According to GGA-PBEsol, the [001]-oriented step edge on the (110) face of wolfram (space group Im-3m, cubic) (no reconstruction, monolayer-high, from the (310) vicinal surface with 4.5 Å wide terraces) has a step relaxation energy per period (unrelaxed minus relaxed) of 244 meV, a number of missing neighbors within 3.28 Å per step period, in excess of those of the terraces of 2, a repeat distance along the step of 3.16 Å and a step height h of 2.23 Å.